{"formula": "HF(ads) on bare monoclinic-phase WO₃(001)", "case": "coverage 0.92 per nm², intact", "xc": "r²SCAN+rVV10", "E_def,surf [eV]": 0.28, "adsorbate deformation energy [eV]": 0.10, "ΔE_int of the deformed adsorbate and slab [eV]": -1.23, "change in nonlocal dispersion energy on adsorption [eV]": -0.15, "ΔZPVE upon adsorption [eV]": 0.07, "ω_max of the adsorbate (harmonic) [cm-1]": 2779}
{"formula": "self-supporting (112)-cut sheet of tetragonal anatase (I41/amd) TiO₂ made up of 6 layers of cations", "case": "with 3 H2O taken up on each face per 29 Å² cell", "xc": "r²SCAN on r²SCAN+rVV10 geometries", "remark": "not checked against measurements; some molecules are loosely bound and turn easily; sensitive to the arrangement of H", "absolute value of the vacuum-level discontinuity across the film [eV]": 0.01}